AM05 predicts that D022 niobium trialuminide has a mean atomic volume of 15.6 Å³/atom.